DFT results

- Ba2MgAu6Si (space group R-3m), (11-20) surface, 6.7 Å film: DFT-r2SCAN surface energy 0.61 J/m2
- ferroelectric RDP (rubidium dihydrogen phosphate), neutral vacant Rb site, 32-atom supercell: MVS total spin moment per cell 1 μ_B, largest atomic spin magnetic moment 0.207 μ_B
- IrCuZnGa (space group No. 119), (100) slab, 3.8 Å thick: vdW-DF-C09 (remark: doubtful) vacuum work function 4.20 eV
- AuCu2Sn3 (space group P-3m1), Ge substituting for Sn (site 2 of 3), 1 in 18: DFT-r2SCAN energy of substitution 0.44 eV
- paraelectric barium aluminate, substitutional P on the O site (5-fold site), substituted fraction x = 1/24: EV93 (remark: doubtful: the run may have ended in a false, metastable or unconverged electronic or spin state) theoretical HOMO-LUMO energy gap ΔEHL 0.000 eV
- B2 NiMn (space group No. 221): DFT-PBEsol density of states N(E) averaged over approximately EF ± 0.4 eV 0.798 states/eV per atom, spin polarisation of the electronic states near the Fermi level -41.67 %, largest atomic spin magnetic moment 3.432 μ_B
- BaMgAu (space group P-62m): DFT-PBEsol density of states N(E) averaged over approximately EF ± 0.4 eV 0.662 states/eV per atom
- BiAsTe3 (space group No. 11): DFT-r2SCAN (remark: doubtful: it includes the strain energy of another functional's geometry) heat of formation -0.07 eV atom⁻¹
- ZnO (space group I4cm), (110) surface, 13.5 Å film: DFT-PBEsol theoretical E_gap 1.27 eV [observed: bulk ZnO (phase not stated): band gap = 3.25 eV (host of activated phosphor)]
- Fe2CoAl (space group No. 216): DFT-HSE06 (remark: doubtful: it includes the strain energy of another functional's geometry) heat of formation -0.14 eV atom⁻¹
- TbAg2Si2 (space group No. 139), (100) slab, 4.1 Å thick: PBEsol+SOC net magnetization 1.17 Bohr magnetons per atom
- TaFeRhZn (space group No. 216), (110) slab, 6.4 Å thick: MACE-MPA-0 (machine-learned potential) surface energy 2.11 J/m2
- Nb11W (space group No. 71), (001) slab, 4.9 Å thick: DFT-PBEsol surface energy 2.50 J/m2
- ordered Cd0.2Hg0.8S0.4Se0.6 (space group No. 44), neutral Cd antisite on the Hg site (site 2 of 4), 30-atom supercell: BEEF-vdW theoretical HOMO-LUMO energy gap ΔEHL 0.000 eV
- ordered TaW4.5Mo0.5 (space group No. 164), (10-10) slab, 3.9 Å thick: DFT-PBEsol surface energy 3.61 J/m2
- SrLa4Pt4, slab model of the (100) surface, roughly 10 angstroms thick, using the ordered phase's crystallographic axes, outermost lanthanum atoms replaced by scandium: DFT-r2SCAN theoretical E_gap 0.00 eV